Simulation summary

1. Pt$_{5}$TlSi in P4/mmm: r²SCAN interband contribution to ε$_{2}$ at 0.5 eV 46, interband contribution to ε$_{2}$ at 0.75 eV 28, interband contribution to ε$_{2}$ at 1 eV 42, interband contribution to ε$_{2}$ at 1.25 eV 43, interband contribution to ε$_{2}$ at 1.5 eV 28, interband contribution to ε$_{2}$ at 2 eV 27
2. Ca2YNi6Zn9 in P6/mmm: r²SCAN enthalpy of formation -0.35 eV/atom
3. Sc$_{6}$MoBi$_{2}$ in P$\bar{6}$2m: r²SCAN Fermi-level DOS including spin-orbit effects 0.39 per eV per atom
4. FeCo$_{5}$Ge$_{3}$ in P6$_{3}$/mcm: r²SCAN number of electrons in occupied 3d states per Fe atom 6.7, occupied Fe 3d band center relative to the Fermi level -3.13 eV, number of electrons in occupied 3d states per Co atom 8.0, occupied Co 3d band center relative to the Fermi level -2.13 eV, number of electrons in occupied 4s states per Ge atom 1.4, occupied Ge 4s band center relative to the Fermi level -10.04 eV
5. ZrCuAuAl in P6$_{3}$mc: r²SCAN interband contribution to ε$_{2}$ at 3 eV 16, interband contribution to ε$_{2}$ at 5 eV 11
6. C$_{5}$H$_{8}$BF$_{3}$N$_{2}$ in P2$_{1}$/m: r2SCAN+rVV10 band gap pressure coefficient -186 meV/GPa, calculated ∂E$_{g}$/∂(ln V) 2.62 eV, calculated dE_g^dir/d ln V 2.60 eV, bulk modulus of elasticity 14.1 GPa
7. Zr$_{4}$VRu$_{5}$ in P4/mmm: r²SCAN K$_{0}$ 199 GPa
8. CoGe3 in Cmce: r²SCAN N_3d(E$_{F}$) of Co in states/(eV·Co atom) 0.72, N_4s(E$_{F}$) of Ge in states/(eV·Ge atom) 0.076, N_4p(E$_{F}$) of Ge in states/(eV·Ge atom) 0.19
9. Pd$_{2}$InSe$_{3}$ in P$\bar{3}$m1: r²SCAN 400–700 nm absorption cross section per volume of a sphere in water in the small-particle limit 17 μm²/μm³, 700–1350 nm absorption cross section per volume of a sphere in water in the small-particle limit 6.1 μm²/μm³
10. ScSeI in Pmmn: r2SCAN+rVV10 calculated spin-orbit-corrected direct band-gap energy 1.57 eV
11. Y$_{4}$PTe$_{3}$ in Cmmm: r2SCAN+rVV10 calculated E$_{gap}$ with SO coupling 0.00 eV
12. Y4AuC2Bi in P-6m2: r²SCAN d ln M/d ln V 2.60, bulk modulus of elasticity 85.5 GPa
13. ScTiZn2 in P4/mmm: r²SCAN absolute value of eQV_zz/h at the titanium nucleus 5.01 MHz, highest NQR transition frequency for Ti 1.07 MHz, principal component of the electric field gradient at the zinc site -0.43 ×10²¹ V/m², η$_{Q}$(Zn) 0.19, absolute value of eQV_zz/h at the zinc nucleus 1.27 MHz, highest NQR transition frequency for Zn 0.378 MHz
14. Y2Ni4PdAs3 in P-4m2: r²SCAN interband contribution to ε$_{2}$ at 3 eV 11, interband contribution to ε$_{2}$ at 5 eV 7.7
15. CuSeO$_{4}$ in C222$_{1}$: r²SCAN magnetic moment 0.17 Bohr magnetons per atom
16. Ag$_{8}$TiSe$_{6}$ in Pmn2$_{1}$: r²SCAN hole effective mass along the b axis 0.79 m₀, hole eff. mass (c direction) 1.1 m₀, m*$_{h}$,a 1.3 m₀